DFT results

With PBEsol ΔSCF on r²SCAN+rVV10 geometries, we obtain for a surface Mo atom (bonded to 10 Mo, and to O of the adsorbate; level with the adsorbate-free surface's top heavy atom; one of 2 alike) beside reacted MeOH (split into CH3O (on Mo) and H (on Mo)) on uncovered (110) face of molybdenum (coverage 0.89 per nm²) (remark: other products may be lower) a Mo 3d5/2 core-level binding energy relative to EF (calibrated against one experimental peak) of 227.81 eV and a Mo 3d5/2 relative binding energy (substrate line set to zero) of -0.09 eV.